NbMo5 (C2/m), W substituting for Nb, 1 in 6 by HSE03 -> density of states within about 0.4 eV of the Fermi level 0.458 states/eV per atom
LaAg₃Al (I4mm, no. 107), indium dopant on an aluminum site (In_Al), 1 out of 5 by HSE06 -> density of states within about 0.4 eV of the Fermi level 0.593 states/eV per atom